Within strained cells' stresses (r2SCAN), cubic ordered Mg0.75Cd0.25S in P-43m, #215 is found to have an input longitudinal modulus for the AMSET calculation of 88 GPa. tetragonal Sr2Ca2Bi2O in I4/mmm, #139 was studied in G0W0 with spin-orbit coupling, where its calculated electronic band gap equals 1.31 eV.